* α-cristobalite SiO2(101) surface with 4.9 single silanol groups/nm², reaction La-O-H* + SiCl4 → La-O-SiCl3* + HCl (next cycle's ligand exchange; following O-H* + LaCp3 → O-La(C5H5)2* + CpH and then O-La(C5H5)2* + H2O → O-La(C5H5)(OH)* + CpH and then O-La(C5H5)(OH)* + H2O → O-La(OH)2* + CpH; the grafted La is bonded to two O and two OH of the surface), 1.63 nm² cell: RPBE//r²SCAN+rVV10 (remark: r2SCAN+rVV10 missed its lab check on barriers; a lower path may exist; the starting surface has a lower form) activation barrier (from an intermediate) 0.37 eV, transition-state energy (relative to the separated reactants) 0.07 eV, reverse barrier (from an intermediate) 0.98 eV, overall barrier (largest rise from any state to a later one, desorption included) 0.37 eV